DFT results

According to HSE06, Y3NiAlTe7 in P63 has a theoretical E<sub>gap</sub> of 1.5 eV.
According to r²SCAN+rVV10, strontium tetrafluoroberyllate in P2<sub>1</sub>/c, #14 has a B<sub>0</sub> of 62 GPa.
At the r²SCAN level, BaPt<sub>2</sub>In<sub>4</sub> in Pnma, #62 shows a G of 28 GPa and a Young's modulus of 75 GPa.
At the HSE06 level, K2ZnSiTe4 in I-42m shows a theoretical minimum vertical gap between the valence and conduction bands of 1.85 eV.